DFT results

Calculations on the gas-phase reaction cyclo[C(CH2)CHCHCHCH] → cyclo[C(CH)CHCHCHCH] + H with ωB97M-V//PBE0-D3(BJ) yield a molar reaction enthalpy at 298 K of 469.9 kJ mol⁻¹. With harmonic transition-state theory on RPBE//rev-vdW-DF2, we obtain for H transfer from Ru(acac)2* to the Ru(10$\bar{1}$5) surface to give Ru(CH$_3$C(O)CHC(CH$_2$)O)(acac)* + H* (acac: acetylacetonate) a log10 of the rate constant of the forward reaction in s⁻¹ at 200 °C of 7.5, a log10 of the rate constant of the forward reaction in s⁻¹ at 300 °C of 8.3, a log10 of the rate constant of the forward reaction in s⁻¹ at 400 °C of 8.9 and a log10 of the backward rate constant in site⁻¹ s⁻¹ at 300 °C and unit coverages of 2.8. Calculations on aqueous [Pd(C2H3N3)(OH)(H2O)2]⁺ (square planar, singlet, ligand bound by 1 ring N, protonated at ring N; ligand, in any protonation state: 1,2,4-triazole) with ωB97M-V/SMD//B3LYP-D4 with no outer waters yield a Pd-N(ring) bond order (Wiberg) of 0.43, a bond order between palladium and coordinated OH⁻ from Wiberg analysis of 0.55 and a Wiberg bond index (WBI) of the Pd–water bond of 0.24. Calculations on the ring-opening step cyclo[C(O)CCHCHCCHCHCH$_2$]* -> CCHCHCCHCHCH$_2$CO* on the Rh(211) surface with RPBE//rev-vdW-DF2 yield an activation barrier relative to the adsorbed reactant of 0.34 eV. With r2SCAN, we obtain for a gallium monovacancy complexed with an indium atom occupying a gallium lattice site ($\mathrm{V_{Ga}}$–$\mathrm{In_{Ga}}$) in monoclinic Ga$_2$O$_3$ (in its lowest form at each charge) (remark: the supercell may bias an open shell's anisotropy; not checked against measurements) a biaxial strain coefficient of the formation energy ((001) plane, tensile strain positive) in charge state -2, Fermi energy at the valence-band maximum of -5 meV/% and a linear coefficient of E$_f$(ε) for uniaxial stress in the [100] direction, ε > 0 in tension, charge state -2, ε$_F$ at the VBM of -92 meV/%. With DD-PBE0 on r2SCAN geometries, we obtain for interstitially incorporated Ru in amorphous InGaZnO$_4$ (Fermi level at mid-gap) (remark: not checked against measurements; a learned potential made the glass; the cell was lower at charge +3, which isn't counted) a minimum-energy charge state q of 4 e. With scalar-relativistic ωB97M-V, we obtain for the I–Lu pair (neutral atoms, isolated) (lowest electronic state found, classical scattering by the repulsive part of the potential, by centre-of-mass energy) (remark: not checked against measurements) a momentum-transfer cross section at 100 eV of 5.87 Å², a momentum-transfer cross section at 300 eV of 3.69 Å², a momentum-transfer cross section at 1000 eV of 2.07 Å² and a momentum-transfer cross section at 3000 eV of 1.16 Å². Calculations on gaseous RhH2F⁺ (rearranged, cation of: fluorodihydridorhodium) with ωB97M-V//ωB97X-D3(BJ) (remark: a ground state's spin is unsure) yield a multiplicity of the most stable spin state of 4. Calculations on H trapped at a vacancy of Mo in MoN in Pnma with RPBE on rescaled r2SCAN geometries (remark: not checked against measurements) yield a base-10 logarithm of the number of vacancies per host atom needed to bind half of the hydrogen atoms at 100 °C of -19.5, a base-10 logarithm of the number of vacancies per host atom needed to bind half of the hydrogen atoms at 400 °C of -11.0 and a base-10 logarithm of the number of vacancies per host atom needed to bind half of the hydrogen atoms at 800 °C of -7.0. With HSE06 on r2SCAN geometries, we obtain for an In atom (bonded to 6 O; to 5 O without the defect; 2.68 Å from the defect) at interstitial H (charge -1; as a hydroxyl; nearest metals Zn at 2.4 Å, Zn at 2.4 Å, In at 2.6 Å, In at 2.7 Å and In at 2.9 Å) in In-Ga-Zn oxide (amorphous, 3:1:2 metal atomic ratio) (remark: such values missed their lab check, which had only other elements; a learned potential made the glass; the structure isn't a minimum in HSE06; it may ionize in a larger cell; metals trap two of the electrons, and in HSE06 such forms are almost never as stable as charge +1; includes a lasting rearrangement of the glass) a ¹¹⁵In C_Q of -168 MHz. With rev-vdW-DF2, we obtain for the reaction AlH* → Al* + H* on Al-terminated Al3Ta(110) (remark: this method puts whole depositions too far uphill) a surface reaction energy ΔE, each adsorbate in its own cell of -0.11 eV. Calculations on the gas-phase dissociation CF3CH=CF2 → CF2=CH + CF3 (parent molecule: 1,1,3,3,3-pentafluoropropene) with PBE0-D3(BJ)//ωB97X-D3(BJ) (remark: not checked against measurements) yield a 0 K bond dissociation energy of 4.61 eV. With r2SCAN+rVV10, we obtain for perovskite-structured BaCeO$_3$ (stress-free, space group Pnma, pseudocubic axes a ≤ b ≤ c) (remark: this method missed its lab check) a soft TO mode frequency for E ∥ a of 93 cm-1, a soft-mode frequency along the b axis of 106 cm-1, a soft-mode frequency ω$_s$ in the c direction of 106 cm-1, a soft-mode share of the a-axis lattice permittivity of 0.10, a soft-mode fraction of the ionic dielectric constant along b of 0.17 and a fractional soft-mode contribution to ε$_{ion}$ along c of 0.17. With r2SCAN, we obtain for tetragonal ZrO$_2$ (P42/nmc) (clamped to the polar phase's (011) plane at +2% biaxial strain, in its own lowest orientation) (remark: not checked against measurements) a mean optical dielectric constant of 4.99. With r2SCAN+rVV10, we obtain for the reaction Si2H6(g) → SiH3* + SiH3* (dissociative adsorption; the two halves go to the two atoms of one dimer) at whichever two nearby dimer atoms give the lowest path (bare Ge and bare Ge) on clean Ge(001)-2×1 (2.56 nm² cell) a distance between Si and Ge at the transition state, the shorter of two bonds the reaction forms of 2.54 Å, a distance between Si and Ge at the transition state, the longer of two bonds the reaction forms of 2.56 Å, a TS bond length of the Si–Si bond that is cleaved of 2.57 Å and a lower bound on the imaginary vibrational wavenumber of the transition state of 259 cm-1. Calculations on an In atom (bonded to 5 O; 2.82 Å from the defect) at interstitial H (charge +1; as a hydroxyl; nearest metals Ga at 2.4 Å, Zn at 2.8 Å, In at 2.8 Å, In at 3.4 Å and In at 3.5 Å) in In-Ga-Zn oxide (amorphous, 2:3:1 metal atomic ratio) with HSE06 on r2SCAN geometries (remark: such values missed their lab check, which had only other elements; a learned potential made the glass) yield a ¹¹⁵In C_Q of 186 MHz. With PBEsol, we obtain for a 6-atom Pd cluster on graphene (unreacted with the surface) (remark: the same calculation in r2SCAN+rVV10 missed its lab check) an energy of the heaped or upright form less the flat-lying form of -1.74 eV. Calculations on the aqueous cleavage of the Si-Si bond of Si(OH)3-SiH3 (a cluster model of silicon) by OH⁻ (6 further explicit waters, etchant at 1 mol/L, associative path) with ωB97M-V/SMD//B3LYP-D4 (remark: this method missed its lab check) yield a gas-phase electronic energy term in the Gibbs free energy barrier ΔG‡ at 25 °C of 34.4 kJ mol⁻¹, a continuum solvation term of the activation Gibbs energy ΔG‡ at 25 °C of 13.5 kJ mol⁻¹, a zero-point correction to the Gibbs free energy barrier at 25 °C of 0.8 kJ mol⁻¹, a ΔH‡_thermal (25 °C, excl. ZPE) of -4.3 kJ mol⁻¹ and a −TΔS contribution to ΔG‡ at 25 °C of 10.8 kJ mol⁻¹. Calculations on one Kr atom in amorphous SiOCN with 11% H (modelled as Si40O40N18C10H14) (at one cell's lowest site, centred 2.99 Å from the nearest atom of the undisturbed glass, closest contact Kr to H 3.00 Å) with r2SCAN on r2SCAN+rVV10 geometries (remark: not checked against measurements; the glass is a bond-switching model) yield a solution energy (relative to the free gas, negative if bound) of -0.11 eV. With PBE0-D3(BJ)/SMD//B3LYP-D4, we obtain for the aqueous oxidation of the Si-H bond of Si(AsH2)(SiH3)(OH)-H (a cluster model of silicon with arsenic) by HO2⁻ (3 further explicit waters, etchant at 1 mol/L, multistep oxidation) (remark: this method missed its lab check; the change with temperature is unreliable) a log10 k (Eyring, per bond, k in s⁻¹, 80 °C, 1 M etchant) of 3.3. Calculations on gaseous PH2(SiMe3) (name: (trimethylsilyl)phosphine) with PBE0-D3(BJ)//ωB97X-D3(BJ) (remark: not checked against measurements) yield a vertical ionisation energy (VIE) of 8.96 eV and an adiabatic ionization energy (AIE) of 8.15 eV. With HSE06 on r2SCAN+rVV10 geometries, we obtain for HfO$_2$ with the monoclinic P21/c structure and 6.25% cationic substitution by Ce (clamped to the polar phase's (111) plane at +3% biaxial strain, in its own lowest orientation, one quasi-random Hf30Ce2O64 cell) (remark: not checked against measurements) an energy above the polar Pca2_1 film of -36.4 meV per formula unit. With rev-vdW-DF2, we obtain for loss of one H atom from adsorbed SiH$_2$I$_2$ to the surface, forming SiHI$_2$* and H*, on Si-terminated NbSi$_2$(10$\bar{1}$2) (remark: this method missed its lab check; an adsorbate has partly split; it probably has a faster way to split; no saddle, as the path falls straight to the products; further bonds break past the saddle) a barrier along the proposed path, relative to the adsorbed reactant of 0.22 eV. With rev-vdW-DF2, we obtain for SiCl$_3$CH$_3$_ad → SiCl$_2$CH$_3$_ad + Cl_ad on δ-Ni$_2$Si (100) (Ni-terminated, axes b < a < c) (remark: this method missed its lab check) an activation barrier relative to the adsorbed reactant of 0.53 eV and a transition-state level on the energy profile, with the gas-phase reactant as zero of -0.52 eV. Calculations on the CH$_3$NCH$_2$/Co(0001) adsorption system with rev-vdW-DF2 yield a shortest C–Co bond length between adsorbate and surface of 2.06 Å, a shortest H–Co bond length between adsorbate and surface of 1.76 Å, a shortest N–Co bond length between adsorbate and surface of 1.97 Å, a longest intra-adsorbate C-H bond length of 1.16 Å and a longest intra-adsorbate C-N bond length of 1.47 Å. With r2SCAN-D4/SMD//B3LYP-D4 with 12 explicit outer waters, we obtain for the aqueous equilibrium [MoO2(HPO4)(OH)(H2O)2]⁻ + H3PO4 ⇌ [MoO2(H2PO4)2(OH)(H2O)]⁻ + H2O (ligand, in any protonation state: phosphate) (remark: not checked against measurements, and ωB97M-V/SMD's mean absolute error on binding constants is 1.8 log units) a decimal logarithm of the equilibrium constant K at 25 °C of -3.4. With r2SCAN ΔSCF on r2SCAN+rVV10 geometries, we obtain for a C atom (in C11H22HfN3; bonded to 3 H and N; one of 6 alike) of reacted HfCp(NMe2)3 (split into C11H22HfN3 (on Al and Ru) and H (on Ru)) on clean (110) surface of RuAl (coverage 1.00 per nm²) (remark: not checked against measurements; other products may be lower) a shift in carbon 1s binding energy from that of carbon bonded to 3 H and N in cyclopentadienyltris(dimethylamido)hafnium vapour, on adding the work function of the surface without the adsorbate of -0.78 eV, an initial-state part of the C 1s shift (relative to C bonded to 3 H and N in gaseous HfCp(NMe2)3, after adding the adsorbate-free surface's work function) of 1.24 eV and a final-state (screening) part of the C 1s shift (relative to C bonded to 3 H and N in gaseous HfCp(NMe2)3, after adding the adsorbate-free surface's work function) of -2.02 eV. With harmonic transition-state theory on RPBE//rev-vdW-DF2, we obtain for SiCl$_3$CH$_3$* → SiCl$_2$CH$_3$* + Cl* on Si-terminated HfSi(210) (b < c < a) a log10 of the backward rate constant in site⁻¹ s⁻¹ at 300 °C and unit coverages of -4.4 and a log10 of the fraction of gas-phase collisions with the surface that lead to reaction at 300 °C of -9.4. Calculations on (0001)-oriented wurtzite-type Al$_{0.67}$Sc$_{0.33}$N between B-terminated ZrB$_2$(0001) electrodes at zero bias (8 cation planes thick, ordered alloy with zigzag chains of the rarer cation, AlB2-type ZrB2 strained to fit the film, abrupt single-domain model) with TASK on r2SCAN+rVV10 geometries (remark: the same calculation in HSE06 missed its lab check) yield an electron SBH at the interface on the tail side of the polarization vector of 1.57 eV, an electron Schottky barrier height with polarization pointing toward the interface of 2.77 eV, a Schottky barrier for holes Φ$_{Bp}$ (P away from the contact) of 2.58 eV and a hole SBH at the interface on the head side of the polarization vector of 1.38 eV. Calculations on the gas-phase ion-pair formation e⁻ + Ru(PhEt)(chd) → Ru(chd)⁻ + PhEt⁺ + e⁻ (PhEt: ethylbenzene, chd: 1,3-cyclohexadiene) with r2SCAN-D4//ωB97X-D3(BJ) (remark: not checked against measurements) yield a thermochemical reaction threshold ΔE(0 K) of 11.16 eV. Calculations on a free-standing [110] NW (diameter 1.04 nm) of W in Im$\bar{3}$m, #229 (24 atoms per repeat) with PBEsol on rescaled r2SCAN geometries (remark: not checked against measurements) yield an energy ΔE above the bulk crystalline phase (T = 0 K) of 1.501 eV per atom and an excess energy per unit nominal surface area at 0 K of 3.97 J/m2. Calculations on CH$_2$NCH$_2$CH$_2$N/NiAl(110) with mixed Al/Ni termination with rev-vdW-DF2 (remark: this method missed its lab check) yield an E$_{form}$ (ref. CH$_4$(g), NH$_3$(g), H$_2$(g)) of 3.15 eV.